First-principles data

| crystal | system | theory | remark | nuclear quadrupole coupling constant C_Q of ¹⁷O [MHz] |
|---|---|---|---|---|
| non-crystalline InGaZnO₄ | O atom (bonded to 1 In and 2 Ga; 2.13 Å from the defect) at an O vacancy (charge +2; the missing O was bonded to 3 In and 1 Ga; nearest metals In at 2.2 Å, Ga at 2.2 Å, In at 2.4 Å, In at 2.9 Å and Zn at 3.5 Å) | LAK on r2SCAN geometries | such values missed their lab check; a learned potential made the glass | 5.00 |